Calculated properties

## fluorinated monoclinic HfO2(001), with 7.6 bridging F per nm², then modified (O replaced by 2 F: 5.7 per nm²), recoil ejection of HfF from the surface, kick along the outward normal to the group HfF as a whole, which has 2 Hf-O and 5 Hf-F bonds to the surface and whose Hf lies 1.61 Å below the highest atom, 1.06 nm² cell at 0 K, one trajectory after a recoil of 7.658 eV, the departing fragment being the kicked atoms with any ligands that hung on them, less any that have broken away
r2SCAN molecular dynamics results
remark: may be off, as the trajectory didn't conserve energy well
greatest force pulling the departing fragment back: 3.39 eV/Å
rise of the departing fragment at the greatest force: 0.53 Å